Simulation summary

perovskite InLaO<sub>3</sub> / r2SCAN meta-GGA / modulus of rigidity: 63 GPa / modulus of elasticity: 167 GPa
fluorite-type RaF<sub>2</sub> / r2SCAN meta-GGA / modulus of rigidity: 22 GPa / modulus of elasticity: 59 GPa
Ti2VO5 [Cmcm] / r2SCAN+U / modulus of rigidity: 74 GPa / modulus of elasticity: 197 GPa
hexagonal ordered Mg<sub>0.75</sub>Zn<sub>0.25</sub> [P6<sub>3</sub>/mmc, #194] / r2SCAN meta-GGA / modulus of rigidity: 24.4 GPa / modulus of elasticity: 62.4 GPa